First-principles data

1. BiIn₅Au₂Ni₂ (space group P3m1): HSE12s+SOC (remark: doubtful) mean density of states in a window of roughly ±0.2 eV centred on EF 0.393 states/eV per atom
2. Ca2LaPt2PdGa3 (space group Amm2), at 3 GPa: r2SCAN mean density of states in a window of roughly ±0.2 eV centred on EF 0.543 states/eV per atom
3. Sn₃S₂Te₄ (space group P3m1), uniaxial strain ε = +1.5% along [112̄0]: mBEEF mean density of states in a window of roughly ±0.2 eV centred on EF 0.287 states/eV per atom
4. B19 PtTi (space group Pmma), +4.5% strain along [010], no Poisson relaxation: WC mean density of states in a window of roughly ±0.2 eV centred on EF 1.216 states/eV per atom, average band velocity magnitude at EF 2.702 10⁵ m/s, strain-induced change in total energy 31.79 meV atom⁻¹, uniaxial stress (tension positive) 13.14 GPa
5. Ru₃Ta (space group Pm3̄m), constrained to the VRu₃ lattice: PBEsol mean density of states in a window of roughly ±0.2 eV centred on EF 0.972 states/eV per atom, average band velocity magnitude at EF 5.452 10⁵ m/s, Hill shear modulus 182.9 GPa, Hill-averaged Young's modulus 479.1 GPa, elastic stiffness coefficient c11 574.9 GPa, elastic stiffness coefficient c12 342.8 GPa
6. Mn₃Si (space group Pm3̄n), external pressure of 8 GPa: LDA mean density of states in a window of roughly ±0.2 eV centred on EF 1.489 states/eV per atom, spin polarisation of the electronic states near the Fermi level 21.87 %, maximum site-projected spin moment 0.349 μB [measured: Mn3Si (Heusler type, Fm-3m) at ambient pressure: ordered moment 2 μB (for Mn, Mn I site, approximate)]
7. ZnRu₂Mo (space group Fm3̄m): PBEsol mean density of states in a window of roughly ±0.2 eV centred on EF 0.258 states/eV per atom, average band velocity magnitude at EF 4.765 10⁵ m/s, Hill shear modulus 101.4 GPa, Hill-averaged Young's modulus 270.2 GPa, elastic stiffness coefficient c11 375.7 GPa, elastic stiffness coefficient c12 216.8 GPa
8. AlB2-type ZrB₂ (space group P6/mmm), +2% strain along [0001], no Poisson relaxation: r2SCAN mean density of states in a window of roughly ±0.2 eV centred on EF 0.101 states/eV per atom, strain-induced change in total energy 5.459 meV atom⁻¹, uniaxial stress (tension positive) 8.402 GPa